Calculated properties

When a substitutional I impurity at the S site (I_S) in galena (PbS) (space group #225) is calculated with DD-RSH-CAM, the nearest-neighbour I–Pb distance, charge state +1 is 3.21 Å and the displacement of I from the lattice site in charge state +1 is 0.01 Å.